Computed values

gas-phase dissociative ionization e⁻ + AlCpH → AlH + Cp⁺ + 2 e⁻ by CCSD(T)//ωB97X-D3(BJ) (remark: not checked against measurements) -> thermochemical threshold at 0 K 10.47 eV
the reaction Si(CH3)(OH)* → CH3* + SiOH* on W(110) by r2SCAN+rVV10//rev-vdW-DF2 (remark: the same calculation in rev-vdW-DF2 missed its lab check) -> intrinsic activation energy of the surface step, from the adsorbed reactant 0.53 eV
low-density a-InGaZnO₄ (ρ = 4.75 g/cm³), O atom (bonded to 1 In and 2 Ga; 3.37 Å from the defect) at interstitial H (charge +1; as a hydroxyl; nearest metals Ga at 2.5 Å, Ga at 2.5 Å, Zn at 2.6 Å, In at 2.9 Å and In at 3.2 Å) by HSE06 on r2SCAN geometries (remark: such values missed their lab check; a learned potential made the glass; the structure isn't a minimum in HSE06) -> ¹⁷O C_Q 5.52 MHz
gaseous triisopropoxyborane (B(OiPr)3), C atom (bonded to H, O and 2 C; one of 3 alike), isolated molecule by r2SCAN on r2SCAN+rVV10 geometries -> Q_Bader of C (ground state) 0.52 e, Bader charge on C in the core-hole state, including the charge of the hole -0.60 e
a free-standing (110) film of 8 cation layers cut from monoclinic (P21/c) ZrO2, with 1 × (O added as a peroxide) on each face per 39 Å² cell by one-shot HSE06 on r2SCAN+rVV10 orbitals and geometries (remark: not checked against measurements; the k-mesh can miss a band edge) -> average bulk-based EA of the two surfaces 1.99 eV
Al₂O₃ (amorphous) on Ga₂O₃(2̄01) (β phase), Ga atom (bonded to 6 O at 1.91 to 2.22 Å; 0.1 Å into the β-Ga2O3 from the interface) in a stack by HSE06 ΔSCF (remark: atoms' shifts narrowly missed their lab check; one small model of the interface; the glass has partly ordered) -> Ga 2p CLS vs. the average BE in the β-Ga₂O₃ interior -0.28 eV
ligand-exchange pathway from CuCl + AlI₃ to CuI + AlClI₂ in the gas phase by collision theory for hard spheres 5 Å across (remark: not checked against measurements; no saddle was found, and the real rate may be far lower; the pair may be trapped as a complex) -> log10 k∞ at 100 °C (upper limit, k∞ in cm³ molecule⁻¹ s⁻¹) -9.6, log10 k∞ at 200 °C (upper limit, k∞ in cm³ molecule⁻¹ s⁻¹) -9.6, log10 k∞ at 300 °C (upper limit, k∞ in cm³ molecule⁻¹ s⁻¹) -9.5, log10 k∞ at 400 °C (upper limit, k∞ in cm³ molecule⁻¹ s⁻¹) -9.5
e + GeFBr₂ → F + GeBr₂+ + 2e (dissociative ionization, gas phase) by B2GP-PLYP-D3(BJ)//ωB97X-D3(BJ) (remark: not checked against measurements) -> thermochemical threshold at 0 K 12.83 eV